Calculated properties

Within r2SCAN-D4/SMD//B3LYP-D4, cleavage of the Ti-N linkage between Ti(NH2)3 and NHTi(NH2)3 by H3PO4 in aqueous solution (cluster model of a nitrogen-rich Ti nitride) (3 additional explicit water molecules, 1 M etchant, pathway in which the metal first binds the incoming group) (remark: this method missed its lab check; includes the metal's uptake of water; the metal may hold too few waters; forms with a further bridge, which can be much lower, were left out) is found to have a relative Gibbs energy of the pre-reactive complex (25 °C, separated reactants as zero) of -447.8 kJ mol⁻¹, a ΔG_TS1 relative to the sum of the isolated reactants (Ti–O bond making, T = 25 °C) of -440.7 kJ mol⁻¹, a ΔG(separated reactants → intermediate) at 25 °C, with the bond still intact and a new ligand other than water on the metal of -512.7 kJ mol⁻¹ and a ΔG‡_TS2 vs. infinitely separated reactants, Ti-O formation with Ti-N scission, 25 °C of -466.5 kJ mol⁻¹.

An O atom (bonded to 3 Zn; 3.62 Å from the defect) at an O vacancy (charge 0; the missing O was bonded to 4 Zn; nearest metals Zn at 1.5 Å, Zn at 1.7 Å, Zn at 2.4 Å, Zn at 2.9 Å and Zn at 3.0 Å) in a-GaZnO (Ga:Zn = 1:5) was studied in HSE06 on r2SCAN geometries (remark: such values missed their lab check; a learned potential made the glass; includes a lasting rearrangement of the glass), where its nuclear quadrupole coupling constant C_Q of ¹⁷O equals 4.15 MHz.

Within ωB97M-V/SMD//B3LYP-D4, the aqueous cleavage of the Si-O bond of Si(CH3)2-O in the ring Si(CH3)2O(SiH2O)3 (a cluster model of a low-k organosilicate) by acid hydrolysis with H3O⁺ (associative pathway, 3 additional explicit waters, etchant concentration 1 mol/L) (remark: this method missed its lab check; probably too high, as the hydronium must stay beside the bond) is found to have an electronic energy of the entrance-channel complex relative to the separated-reactant asymptote of -37.5 kJ mol⁻¹, an electronic energy change from the isolated reactants to the first TS (silicon–oxygen bond formation and 2 hydrogen transfers) of 37.9 kJ mol⁻¹, an electronic energy of TS2 (Si-O bond cleavage and H transfer) relative to the separated reactants of 30.6 kJ mol⁻¹ and a relative electronic energy of the product complex (separated reactants set to zero) of -22.4 kJ mol⁻¹.

the reaction Ir(MeCp)(chd)* → Ir(chd)* + (MeCp)* on Ir(211) precovered with 7.7 CO per nm² (1.82 nm² cell, chd: 1,3-cyclohexadiene) was studied in r2SCAN+rVV10//rev-vdW-DF2 (remark: the same calculation in rev-vdW-DF2 missed its lab check on clean surfaces' barriers; an adsorbate's ring lies on the surface, and has nearly left its metal), where its activation energy from the adsorbed reactant equals 0.14 eV.